With DFT-PBEsol, we obtain for the band of the C-C stretch of CH bonded to two C and Hf (mixed with the bend of CH bonded to two C and Hf; the higher in wavenumber of 2 such; 4 modes per cell) at the reacting site after the step O-H* + HfCp2Cl2 → O-Hf(C5H5)2Cl* + HCl on α-cristobalite SiO2(101) with 4.9 single silanols per nm² (1.6 nm² cell) (remark: not checked against measurements; the product may have lower forms) a per-cell infrared absorption intensity for light polarized normal to the surface of 1.5 km/mol.